First-principles data

Task: estimate the B3LYP-D4/C-PCM with no outer waters result for the [Ru(C$_2$H$_4$N$_4$)(OH)(H$_2$O)$_4$]2+ cation in aqueous media (octahedral, doublet, ligand bound by 1 ring N, protonated at ring N; ligand, in any protonation state: 3-amino-1,2,4-triazole).
Answer: bond length from Ru to the ligand's ring N 2.006 Å, bond length from Ru to hydroxide 1.921 Å, shortest bond length from Ru to water 2.099 Å and longest bond length from Ru to water 2.136 Å